Crystal; Case; Functional; Remark; O K-edge absorption onset at a cross section of 0.25 Mb [eV]; Intensity-weighted mean energy of the O K-edge absorption (528–548 eV) [eV]; O K-edge XANES peak energy (peak 1 of 3) [eV]; O K-edge photoabsorption peak location (no. 2 of 3) [eV]; Energy position of peak 3 of 3 in the O K-edge absorption spectrum [eV]
InGaZnO4 in the amorphous state; O atom (neighbours Zn at 1.91 Å (which has 4 O), Zn at 1.96 Å (5 O), Zn at 1.99 Å (5 O), Zn at 2.07 Å (4 O)), undefected host, quenched structure no. 6, broadening width 1 eV, energies corrected to reproduce the experimental peak in ZnO; LAK with a full core hole on r2SCAN geometries; "such values missed their lab check; a learned potential made the glass"; 531.89; 538.63; 535.1; 540.2; 542.3